TaNiGa (F-43m) by HSE06 → calculated least direct gap 0.46 eV, calculated band gap with spin-orbit coupling 0.28 eV, calculated least direct gap with spin-orbit coupling 0.28 eV
Rb2Au2PuSe4 (C2/m) by HSE06 → calculated least direct gap 0.73 eV